(110) face of bare tantalum, ordered monolayer of the carboxylic acid C7H6O2 (R-COOH → RCOO* + ½ H2, R = phenyl), molecules packed at 5.21 per nm², 2 to a cell | rev-vdW-DF2 (remark: this kind of calculation missed its lab check; such tilts were far too large; a carboxylate has bent over, and binds through its carbon too) | average tail tilt angle from the surface normal 15.5 degrees
ZrSi2 in Cmcm, argon interstitial migration, Ar on the Si site with that atom kicked out in the ground state, at the highest saddle point for 3D diffusion, where Ar has 3 Zr and 7 Si neighbors and host Si is off-lattice | DFT (r2SCAN) (remark: rough, from a coarse k-mesh) | V_rel 36.6 Å^3